DFT results

[HSE06-D3(BJ)//r2SCAN+rVV10] amorphous HfO2 with 6.7×10¹⁴ OH/cm², reaction O-H* + Y(MeCp)3 → O-Y(MeCp)2* + MeCpH (Y(MeCp)3 = tris(methylcyclopentadienyl)yttrium) at a full inhibitor layer of butanethiol (bound by BuSH + OH* → C4H9S* + H2O; 3.3 per nm²), 1.19 nm² cell (remark: not checked against measurements; a surface atom is drawn up, over an unknown barrier; one patch of a glass that a learned potential made; the separated products may be too high): reaction energy to the fully separated products, referenced to the separated reactants = 0.14 eV
[rev-vdW-DF2//r2SCAN+rVV10] bare W(110) surface, HfCl4 adsorbed on a full inhibitor layer of 1-octanethiol (bound by OctSH → C8H17S* + ½ H2; 6.1 per nm²), less one molecule per cell,, 1.48 nm² cell (remark: not checked against measurements): molecular adsorption energy (negative if bound) = -0.22 eV
[optB88-vdW//r2SCAN+rVV10] amorphous SiO2 with 4.1×10¹⁴ OH/cm², MoCl5 adsorbed on a full inhibitor layer of benzoic acid (bound by PhCOOH + OH* → C7H5O2* + H2O; 3.4 per nm²), 1.45 nm² cell (remark: not checked against measurements; one patch of a glass that a learned potential made; the slab has a lower form): molecular adsorption energy (negative if bound) = -0.88 eV
[r2SCAN+rVV10] amorphous MoO3, OH coverage 4.1 nm⁻² (native MoOx model), dicarbonyl(methylcyclopentadienyl)(nitrosyl)molybdenum adsorbed, 1.46 nm² cell (remark: not checked against measurements; one patch of a glass that a learned potential made): molecular adsorption energy (negative if bound) = -1.12 eV
[transition-state theory on optB88-vdW//r2SCAN+rVV10] bare Cu(111) surface, H2O adsorbed on a full inhibitor layer of thiophene (bound by thiophene → C4H3S* + ½ H2; 4.7 per nm²), 1.48 nm² cell, gas at 10 Pa (remark: r2SCAN+rVV10 missed its lab check on layers' densities and losses; includes a rearrangement of the surface; the reference surface relaxed to a lower form): log10 θ_eq of the intact molecule at 250 °C, neglecting reactions = -8.6
[r2SCAN+rVV10] TiN(100) (clean surface), reaction [C2H5S]* + MoCl5 → Cl* + [C2H5S]MoCl4* at a full inhibitor layer of diethyl sulfide (bound by Et2S → C2H5S* + C2H5*; 2.2 per nm²), 1.78 nm² cell (remark: not checked against measurements; in the adsorbed product the ligand only bridges to the surface; other bonds change too): ΔE_rxn (separated reactants → adsorbed products) = -3.45 eV
[optB88-vdW//r2SCAN+rVV10] Ru(0001), with a quarter layer of O in hcp hollows (2×2), reaction [C6H6N]* + MoCl5 → Cl* + [C6H6N]MoCl4* at a full inhibitor layer of aniline (bound by aniline → C6H6N* + ½ H2; 4.0 per nm²), 1.76 nm² cell (remark: not checked against measurements; an unconfirmed saddle): apparent barrier (transition state vs. separated reactants) = 0.68 eV
[transition-state theory on optB88-vdW//r2SCAN+rVV10] bare Mo(110), reaction C4H10N* + H2 → BuNH2 + H* at a full inhibitor layer of butylamine (bound by BuNH2 → C4H10N* + ½ H2; 5.9 per nm²), 1.54 nm² cell, gas at 10 Pa (remark: r2SCAN+rVV10 missed its lab check on layers' densities and losses; a barrierless path may exist; a higher saddle may lie on the way): base-10 logarithm of the reverse rate coefficient in s⁻¹ at 250 °C = 8.3, log10 of the reaction probability per surface collision at 250 °C = -8.4
[rev-vdW-DF2//r2SCAN+rVV10] Si(100)-(2×1), with one NH2 and one H on each dimer, and every NH2 on the same side of the row, reaction Ru(tmm)(CO)3 → Ru(tmm)(CO)2* + CO (Ru(tmm)(CO)3 = tricarbonyl(trimethylenemethane)ruthenium), 1.18 nm² cell (remark: not checked against measurements): ΔE_rxn (separated reactants → adsorbed products) = 0.47 eV, reaction energy to the fully separated products, referenced to the separated reactants = 0.65 eV, energy required to desorb the gaseous product = 0.18 eV
[rev-vdW-DF2//r2SCAN+rVV10] wurtzite CoO(0001) with 5.7 bridging OH per nm² (a model of cobalt's native oxide), reaction O-H* + Si(nPr)(OMe)3 → O-Si(nPr)(OMe)2* + MeOH (Si(nPr)(OMe)3 = trimethoxy(propyl)silane), 1.40 nm² cell (remark: not checked against measurements; this method nearly closes the oxide's gap): ΔE_rxn (separated reactants → adsorbed products) = -1.20 eV, reaction energy to the fully separated products, referenced to the separated reactants = -0.63 eV, energy required to desorb the gaseous product = 0.57 eV
[transition-state theory on r2SCAN+rVV10] amorphous Al2O3 with 7.2 OH per nm², reaction O-H* + MoCl5 → O-MoCl4* + HCl at a full inhibitor layer of phenylphosphonic acid (bound by PhPO3H2 + OH* → PC6H6O3* + H2O; 3.6 per nm²), less one molecule per cell,, 1.11 nm² cell, gas at 10 Pa (remark: not checked against measurements; one patch of a glass that a learned potential made; the slab has a lower form; with estimated vibrations): common logarithm of the net per-site reaction rate in s⁻¹ at 250 °C, competition from other reactions ignored = -3.4, common logarithm of the net per-site reaction rate in s⁻¹ at 400 °C, competition from other reactions ignored = -3.1, common logarithm of the net per-site reaction rate in s⁻¹ at 550 °C, competition from other reactions ignored = -2.9